DFT results

- trigonal Sr₃SiSe (space group No. 156): PBE (remark: doubtful) hole mass (harmonic mean over directions) 0.553 m_e
- tetragonal PbBiSbTe₄ (space group No. 119), under 2 GPa: PBEsol computed band gap 0.00 eV
- cubic ordered CsI₀.₅Br₀.₅ (space group No. 225): PBEsol electron effective mass 0.29 m_e
- C15 LaIr₂: r2SCAN (remark: doubtful) density of states within about 0.2 eV of the Fermi level 0.467 states/eV per atom
- tetragonal BaFe₂HfO₆ (space group No. 123): LDA density of states within about 0.2 eV of the Fermi level 0.523 states/eV per atom, spin polarisation near the Fermi level -50.75 %, largest spin moment on one atom 1.689 μB
- monoclinic YLuSi₂O₇ (space group No. 5), under uniaxial strain of +2% in the [001] direction: HSE06@PBE computed band gap 6.83 eV
- HgIn2Se4 (space group I-4), +0.75% biaxial strain in the (001) plane: PET-MAD-S 1.6 (machine-learned potential) lowest optical phonon at the zone centre (negative if imaginary) 40.84 cm⁻¹
- orthorhombic ordered W₀.₅Mo₀.₅Se₂ (space group No. 59), under uniaxial strain of -4.5% in the [001] direction: PET-OMAD-S+D3(BJ) (machine-learned potential) volume 18.3 Å³/atom
- TaNb3C2N2 (space group I4/mmm): PBE density of states within about 0.2 eV of the Fermi level 0.420 states/eV per atom
- rhombohedral Si₂VMo₂N₅ (space group No. 160): PBEsol lattice constant a 2.756 Å, lattice constant c 39.85 Å, density 7.016 g/cm³, mean distance to the nearest neighbour 1.976 Å, shortest distance from V to its first shell of neighbours 2.053 Å, longest distance from V to its first shell of neighbours 2.222 Å
- fluorite-type Al2Cu (space group Fm-3m): PBEsol+D3(BJ) (remark: without LO-TO splitting) highest zone-center phonon 305 cm-1
- orthorhombic VNiCu (space group No. 44), under uniaxial strain of -1.5% in the [001] direction: PET-OMat-S (machine-learned potential) volume 11.7 Å³/atom
- trigonal ordered Hg₀.₅Zn₀.₅Te (space group No. 156): PBE formation energy -0.30 eV/atom
- monoclinic Co₃IrSi₈ (space group No. 12): PBEsol mean distance from the Ir site to its 8 nearest neighbours 2.439 Å
- trigonal AlIn₂N₃ (space group No. 164), lattice parameters set to AlSc₂N₃ values: GW (G0W0@PBE) computed band gap 2.59 eV
- monoclinic ordered Si₀.₅Ge₀.₅ (space group No. 8), shear strain of +4.5% between the [010] and [001] directions: optB88-vdW computed smallest direct gap 0.914 eV